formula	symmetry	functional	enthalpy of formation [eV per atom]	lab value
Mo2RuCu	P4mm	r2SCAN+D3(BJ)	0.22	-
IrLi	P-6m2	vdW-DF-cx	-0.14	-
Cd2SrGe2	I4/mmm	PBEsol	-0.34	-
AlNaGe	P4/nmm	r2SCAN	-0.26	-
La4PTe3	Pm-3m	PBEsol	-1.55	-
rock-salt NbC	-	rev-vdW-DF2	-0.63	formation enthalpy = -138.9 kJ/mol (298 K)
Na4H3I	Pm-3m	PET-OMAD-S (machine-learned potential)	-0.30	-
ordered AlP0.25As0.75	R3m	PET-OMat-S (machine-learned potential)	-0.51	-